First-principles data

crystal; space group; functional; enthalpy of formation [eV per atom]
NbTi₃Si₄; Pm; vdW-DF-cx; -0.77
CdZnH₂F₂; Cmmm; GGA-PBEsol; -0.91
Nb₂Ti₂CN₃; Cmmm; GGA-PBEsol; -1.40
CdTiCl6; R-3m; rev-vdW-DF2; -1.43